Simulation summary

crystal, space group, case, functional, result
monoclinic Au8In3La3, "C2/m, no. 12", "neutral vacant Au site (6-fold site), simulation box of 28 atoms", HSE, density of states within about 0.4 eV of the Fermi level 0.457 states/eV per atom
trigonal Ga2Pt2Zn, "P-3m1, no. 164", "substitutional Cu on the Zn site, 1/6 substitution", r2SCAN+SOC, density of states within about 0.4 eV of the Fermi level 0.316 states/eV per atom
orthorhombic Co2LaPt2Si, "Cmmm, no. 65", -, OFR2, density of states within about 0.4 eV of the Fermi level 0.844 states/eV per atom; spin polarisation near the Fermi level -43.66 %; largest spin moment on one atom 1.009 μB
hexagonal Cd3Gd, "P63/mmc, no. 194", -, HSE, density of states within about 0.4 eV of the Fermi level 0.443 states/eV per atom; spin polarisation near the Fermi level -8.38 %; largest spin moment on one atom 7.257 μB
delta-Ni2Al3, P-3m1, -, r²SCAN, density of states within about 0.4 eV of the Fermi level 0.262 states/eV per atom
monoclinic Ag2Au9Sr3, "C2/m, no. 12", "neutral Ag on the Au site (8-fold site), simulation box of 28 atoms", HSE, density of states within about 0.4 eV of the Fermi level 0.236 states/eV per atom
monoclinic Cu3LaP2, "C2/m, no. 12", -, GGA-PBEsol, density of states within about 0.4 eV of the Fermi level 0.252 states/eV per atom; shear modulus (Hill average) 44.70 GPa; Young's modulus (Hill average) 116.7 GPa; Poisson's ratio (Hill average) 0.306; longitudinal speed of sound in a polycrystal 4.811 km/s; transverse speed of sound in a polycrystal 2.545 km/s
orthorhombic CuGe2Ni5, "Pbam, no. 55", "neutral vacant Cu site, simulation box of 32 atoms", HSE, density of states within about 0.4 eV of the Fermi level 0.298 states/eV per atom
tetragonal In2Lu5OSc, "I4mm, no. 107", -, r²SCAN, density of states within about 0.4 eV of the Fermi level 0.880 states/eV per atom; energy of mixing from Sc6In2O and Lu6In2O in the Fm-3m structure 5.448 meV/atom
hexagonal C2MgZr3, "P63/mmc, no. 194", "neutral Mg on the Zr site (6-fold site), simulation box of 36 atoms", r2SCAN+D3(BJ)-ATM, density of states within about 0.4 eV of the Fermi level 0.548 states/eV per atom
orthorhombic NSnTi3, "Cmcm, no. 63", "neutral vacant Ti site (15-fold site), simulation box of 30 atoms", GGA-PBEsol, density of states within about 0.4 eV of the Fermi level 0.613 states/eV per atom
monoclinic C4Ge2Pb3Si3, "Cm, no. 8", -, MS2, density of states within about 0.4 eV of the Fermi level 0.241 states/eV per atom